First-principles data

r2SCAN molecular dynamics predicts that one impact of a neutral 50 eV Ar atom on pristine W(110) (incident axis tilted 30° from the surface normal, two top-layer W atoms 1.73 and 0.96 Å off axis, slab T = 0 K, depth from the top host atom (+ below, − above)) (remark: one trajectory, not a mean) has an instantaneous projectile kinetic energy (t = 0.8 fs) of 50.02 eV, an instantaneous projectile kinetic energy (t = 5 fs) of 50.00 eV, an instantaneous projectile kinetic energy (t = 9.2 fs) of 49.87 eV, an instantaneous projectile kinetic energy (t = 13.4 fs) of 49.34 eV, an instantaneous projectile kinetic energy (t = 17.6 fs) of 48.04 eV and an instantaneous projectile kinetic energy (t = 21.9 fs) of 44.04 eV.